{"formula": "Ir2AgZn5", "sg": "I4/mmm", "case": "-0.5% uniaxial strain along [100]", "xc": "DFT (r2SCAN)", "N(E) within ~0.2 eV of EF [states/eV per atom]": 0.362, "E_strain [meV per atom]": 0.193, "applied uniaxial stress (σ > 0 for tension) [GPa]": -0.987}
{"formula": "Zn4NiCuGa2", "sg": "P4/mmm", "xc": "DFT (PBEsol)", "N(E) within ~0.2 eV of EF [states/eV per atom]": 0.328}
{"formula": "rock-salt NbC", "sg": "Fm-3m", "xc": "DFT (LDA)", "N(E) within ~0.2 eV of EF [states/eV per atom]": 0.370, "average vF [10⁵ m/s]": 8.015}
{"formula": "CaTiH4", "sg": "R-3m", "xc": "DFT (r2SCAN)", "N(E) within ~0.2 eV of EF [states/eV per atom]": 0.277, "Hill shear modulus [GPa]": 54.34, "polycrystalline Young's modulus (Hill) [GPa]": 133.9, "single-crystal elastic constant C11 [GPa]": 146.6, "single-crystal elastic constant C12 [GPa]": 53.95, "single-crystal elastic constant C13 [GPa]": 41.00}
{"formula": "MnCu2TeO6", "sg": "R3", "xc": "mBEEF", "N(E) within ~0.2 eV of EF [states/eV per atom]": 0.504, "spin polarization near the Fermi level [%]": 98.17, "highest spin magnetic moment among all atomic sites [μB]": 3.448}
{"formula": "RuAu7", "sg": "Fm-3m", "xc": "DFT (LDA)", "N(E) within ~0.2 eV of EF [states/eV per atom]": 0.925}
{"formula": "Sc5Pt4Si", "sg": "P4/mmm", "xc": "hybrid DFT (HSE06)", "remark": "doubtful", "N(E) within ~0.2 eV of EF [states/eV per atom]": 0.335}
{"formula": "FeTlAl", "sg": "I4mm", "case": "on the lattice of FeGeAl", "xc": "DFT (LDA)", "N(E) within ~0.2 eV of EF [states/eV per atom]": 0.599, "average vF [10⁵ m/s]": 1.797}
{"formula": "Hf2Sn", "sg": "I4/mmm", "xc": "hybrid DFT (HSE06)", "remark": "doubtful: the average over energy may be far from the value at the Fermi level itself, and can even change the other way", "N(E) within ~0.2 eV of EF [states/eV per atom]": 0.294}
{"formula": "Hf2ZrSe4Te2", "sg": "P-3m1", "case": "+1.5% biaxial strain in the (0001) plane, other dimensions held", "xc": "rev-vdW-DF2", "N(E) within ~0.2 eV of EF [states/eV per atom]": 0.185, "E_strain [meV per atom]": 4.326, "half-trace of the in-plane stress tensor (compression negative) [GPa]": 1.698}
{"formula": "Y4CuAg2In", "sg": "R-3m", "xc": "DFT (PBEsol)", "N(E) within ~0.2 eV of EF [states/eV per atom]": 0.782}
{"formula": "AuPd4In", "sg": "Cmmm", "xc": "PBEsol+SOC", "N(E) within ~0.2 eV of EF [states/eV per atom]": 0.451}
{"formula": "Mg2Zr4CN", "sg": "P-3m1", "xc": "DFT (PBEsol)", "N(E) within ~0.2 eV of EF [states/eV per atom]": 0.748}
{"formula": "Cd4PbTe5", "sg": "R-3m", "xc": "r2SCAN+SOC", "remark": "doubtful", "N(E) within ~0.2 eV of EF [states/eV per atom]": 0.232}
{"formula": "Zr3Fe2Cu", "sg": "Cmmm", "case": "-1% biaxial strain in the (001) plane", "xc": "BEEF-vdW", "N(E) within ~0.2 eV of EF [states/eV per atom]": 0.715}
{"formula": "ordered Mg0.5Zn0.5CuO2", "sg": "Pmm2", "case": "on the lattice of MgSn2ZnO4", "xc": "rev-vdW-DF2", "N(E) within ~0.2 eV of EF [states/eV per atom]": 0.268, "spin polarization near the Fermi level [%]": -17.28, "highest spin magnetic moment among all atomic sites [μB]": 0.567}
{"formula": "PtNiCu3Al5", "sg": "Cm", "xc": "MS-PBEl", "N(E) within ~0.2 eV of EF [states/eV per atom]": 0.286}
{"formula": "Li7Ni2", "sg": "P-31m", "xc": "DFT (PBEsol)", "N(E) within ~0.2 eV of EF [states/eV per atom]": 0.616}
{"formula": "HfCuSiAs", "sg": "P4/nmm", "xc": "WC", "N(E) within ~0.2 eV of EF [states/eV per atom]": 0.182}
{"formula": "Ag9Cu", "sg": "C2/m", "case": "at 4 GPa", "xc": "DFT (r2SCAN)", "N(E) within ~0.2 eV of EF [states/eV per atom]": 0.236}
{"formula": "CrFeRhGe", "sg": "F-43m", "xc": "DFT (PBEsol)", "N(E) within ~0.2 eV of EF [states/eV per atom]": 1.084, "average vF [10⁵ m/s]": 1.411, "spin polarization near the Fermi level [%]": 97.78, "highest spin magnetic moment among all atomic sites [μB]": 2.175}
{"formula": "Heusler MnFe2Si", "case": "+2% biaxial strain in the (001) plane, other dimensions held", "xc": "DFT (PBEsol)", "N(E) within ~0.2 eV of EF [states/eV per atom]": 0.990, "average vF [10⁵ m/s]": 1.317, "spin polarization near the Fermi level [%]": 97.16, "highest spin magnetic moment among all atomic sites [μB]": 2.499, "MAE (positive for easy axis) [meV per atom]": 0.003, "MAE density (easy axis if positive) [MJ/m³]": 0.046}
{"formula": "AgCu", "sg": "P4/mmm", "case": "-2.25% uniaxial strain along [110]", "xc": "DFT (r2SCAN)", "N(E) within ~0.2 eV of EF [states/eV per atom]": 0.275, "average vF [10⁵ m/s]": 10.51, "E_strain [meV per atom]": 1.985, "applied uniaxial stress (σ > 0 for tension) [GPa]": -1.766}
{"formula": "NpN", "sg": "Fm-3m", "xc": "hybrid DFT (HSE06)", "N(E) within ~0.2 eV of EF [states/eV per atom]": 0.468, "spin polarization near the Fermi level [%]": 47.28, "highest spin magnetic moment among all atomic sites [μB]": 3.000, "experiment": "ordered moment = 1.4 μB (for Np)"}